formula  symmetry  case  method  remark  defect formation energy [eV]
TiTa2NbC4  R3m, rhombohedral  V_Ta[0] center (site 2 of 2), 32 atoms per supercell, pure elements as reference  PET-MAD-S 1.6 (machine-learned potential)  -  4.5
Ba2H3NO6  P-62m  neutral O vacancy (3-fold site), 24-atom cell, from the pure elements  DFT (PBEsol)  -  1.5
NbMoSe2Te2  P-6m2, hexagonal  V_Mo[0] center, 24 atoms per supercell, pure elements as reference  rev-vdW-DF2  -  2.7
InAlNSb  R3m, rhombohedral  V_In[0] center, 28 atoms per supercell, pure elements as reference  DFT (LDA)  doubtful: it includes the strain energy of another functional's geometry  1.3